First-principles data

1. kesterite Cu2ZnSnSe4 (space group I-4), uniaxial [100] strain of -2%: PBEsol total energy per atom referenced to zero strain 1.196 meV per atom, applied uniaxial stress (σ > 0 for tension) -0.809 GPa
2. 3R-CuAlO2, uniaxial [0001] strain of -2%: PBEsol total energy per atom referenced to zero strain 7.046 meV per atom, applied uniaxial stress (σ > 0 for tension) -10.90 GPa
3. O6 Pb2 Ti1 Zr1 (space group Pmm2), (001)-plane biaxial strain: +1.5%: MACE-MPA-0 (machine-learned potential) total energy per atom referenced to zero strain 1.129 meV per atom, mean in-plane stress (negative in compression) 0.818 GPa
4. As1 Nb1 (space group I41md), applied [100]–[001] shear of +0.75%: mBEEF total energy per atom referenced to zero strain 0.117 meV per atom, τ 0.446 GPa
5. In1 La2 O2 (space group I4/mmm), (001)-plane biaxial strain: -1.6%: PET-OMAD-S (machine-learned potential) total energy per atom referenced to zero strain 3.959 meV per atom, mean in-plane stress (negative in compression) -1.247 GPa
6. As4 Hg1 Mg1 Pb2 (space group I-4), +1% (001) biaxial strain, out-of-plane dimension fixed: TM total energy per atom referenced to zero strain 1.815 meV per atom, mean in-plane stress (negative in compression) 0.992 GPa
7. C2 Hf3 S2 Ti1 (space group P-3m1), (0001)-plane biaxial strain: -1.2%: PET-OMAD-S (machine-learned potential) total energy per atom referenced to zero strain 4.336 meV per atom, mean in-plane stress (negative in compression) -4.200 GPa
8. N3 V1 Zr2 (space group Immm), uniaxial [100] strain of +1%: SevenNet-0 (machine-learned potential) total energy per atom referenced to zero strain 0.799 meV per atom, applied uniaxial stress (σ > 0 for tension) 2.304 GPa
9. La3NbO7 (space group Pnma), +1.2% biaxial strain in the (100) plane: PBEsol total energy per atom referenced to zero strain 2.614 meV per atom, mean in-plane stress (negative in compression) 2.344 GPa
10. Fe4 Re1 V1 (space group F-43m), (001)-plane biaxial strain: -1%: PBEsol total energy per atom referenced to zero strain 3.389 meV per atom, mean in-plane stress (negative in compression) -4.893 GPa
11. O5 Ru1 W1 (space group Amm2), (100)-plane biaxial strain: +1.5%: r2SCAN (remark: doubtful) total energy per atom referenced to zero strain 8.370 meV per atom
12. Ni12AlP3 (space group P4/mmm), -0.8% biaxial strain in the (100) plane: PET-MAD-S 1.6 (machine-learned potential) total energy per atom referenced to zero strain 1.243 meV per atom, mean in-plane stress (negative in compression) -2.499 GPa